First-principles data

| Compound | System | Functional | Remark | Result |
|---|---|---|---|---|
| gas-phase formation of ZnHCl and Al(CH3)2Cl from ZnCl2 and AlH(CH3)2 via ligand exchange | - | ωB97X-D3(BJ) | - | S(products) − S(reactants) at 298 K and 1 bar 2.5 J/(mol K); ΣZPE(products) − ΣZPE(reactants) 1.4 kJ mol⁻¹ |
| bare Ru(0001) surface | band of the rock of NH2 bonded to N and Ru (mixed with the twist of NH2 bonded to N and Ru; one mode per cell) at the reacting site after the step N2H4 → NHNH2* + H* (N2H4 dissociates at a bond to H), lateral cell size 1.0 nm² | rev-vdW-DF2 | such values missed their lab check in r2SCAN+rVV10; the product may have lower forms | ω_harm 605 cm⁻¹ |
| the aqueous cleavage of the Ge-O bond of Ge(OH)2F-OGe(OH)3 (a cluster model of GeO2) by F⁻ | 3 further explicit waters, etchant at 1 mol/L, associative path | ωB97M-V/SMD//B3LYP-D4 | this method missed its lab check; the change with temperature is unreliable | Gibbs free energy barrier at 80 °C (largest rise from the reactants or any preceding minimum) 51.7 kJ mol⁻¹; log10 of the pseudo-first-order Eyring rate constant per bond in s⁻¹ at 80 °C and 1 mol/L etchant 5.2 |
| the reaction CH3NC(CH3)NCH* → CH3NC(CH3)NC* + H* on Ir(111) | - | RPBE//rev-vdW-DF2 | not checked against measurements | ΔE of reaction with adsorbates at infinite separation -0.30 eV |
| Ni + Tc system (two neutral atoms in free space) | lowest-energy electronic solution found, head-on encounter, energy as ECM | scalar-relativistic PBE0 | not checked against measurements | apsis of the collision at 1 eV 1.704 Å; apsis of the collision at 3 eV 1.622 Å; apsis of the collision at 10 eV 1.452 Å; apsis of the collision at 30 eV 1.250 Å; apsis of the collision at 100 eV 1.016 Å; apsis of the collision at 300 eV 0.804 Å |
| acid dissociation [Cu(C3H4N2)(H2O)5]²⁺ ⇌ [Cu(C3H4N2)(OH)(H2O)3]⁺ + H2O + H⁺ in water | ligand, in any protonation state: pyrazole | PBE0-D3(BJ)/SMD//B3LYP-D4 with 12 explicit outer waters | the same calculation in ωB97M-V/SMD missed its lab check; the method's mean absolute error on like measurements is 2.2 log units | acid ionization constant (pK_a) at 25 °C 3.2 |
| one Mo atom on free-standing monolayer graphene with a V2 defect singly H-terminated at all 4 rim sites | - | rev-vdW-DF2 on r²SCAN+rVV10 geometries | the same calculation in r2SCAN+rVV10 missed its lab check | saddle-point energy for passing through, measured from the free-atom limit 1.54 eV; energy difference between the penetration transition state and an adatom on the pristine sheet, positive if the transition state is higher 1.90 eV |
| (10-14) twin–matrix interface in MoP (structure type WC) | - | PBEsol + Landauer transport | the same calculation in r2SCAN missed its lab check on pure metals' clean boundaries; a lower structure may exist | AR 1.72 fΩ m²; R̄ 56.2 %; Landauer conductance per unit area 0.3271 ×10¹⁵ S/m² |